O vacancy with added N near the amorphous SiO2/amorphous InGaZnO4 interface (model 2), 0.4 Å into the amorphous SiO2 from interface 1 by DFT (r2SCAN) (remark: one site in one model; shallow levels aren't counted) => stable charge with the Fermi level at the VBM of amorphous InGaZnO4 0.00 e, stable charge with the Fermi level at the CBM of amorphous InGaZnO4 -1 e
the gas-phase ligand exchange Ni(CH2CHCH2)2 + Zn(C2H5)2 → Ni(CH2CHCH2)(C2H5) + Zn(CH2CHCH2)(C2H5) by PW6B95-D3(BJ)//ωB97X-D3(BJ) (remark: not checked against measurements; the saddle lies below the separated products) => activation enthalpy at 298 K (from separated reactants, singlet path) 12.3 kJ/mol